DFT results

Calculations on W occupying Ru sites at a symmetric tilt boundary in CsCl-type RuAl (Σ = 5, boundary plane (310), tilt axis [001]) (with 1.18 solute atoms per square nanometre) with r²SCAN (remark: not checked against measurements) yield a most-stable-site segregation energy, bulk RuAl same-site reference, negative when bound of -1.18 eV.